Simulation summary

r2SCAN+rVV10 run on one Bi atom on free-standing monolayer 1T-HfSe2 with two Se vacancies, one in each face and as close as they can be, where it lands (remark: the spin state depends on the k-mesh) finished: Hirshfeld magnetic moment of Bi = 0.00 Bohr magnetons, total spin moment M_tot = 1 Bohr magnetons
r2SCAN+rVV10 run on one Bi atom on free-standing pristine monolayer 1T-TiS2, at the transition state for passing through (remark: the spin state depends on the k-mesh) finished: Hirshfeld magnetic moment of Bi = 0.00 Bohr magnetons, total spin moment M_tot = 0 Bohr magnetons